* Y2AlSi2 [Immm], pair: Al Si: PET-MAD, in a cluster expansion on structures that the potential relaxed and DFT didn't share of antisites at 1000 K by a learned potential's cluster expansion 0.1 %, ordering energy by a learned potential's cluster expansion 149 meV per atom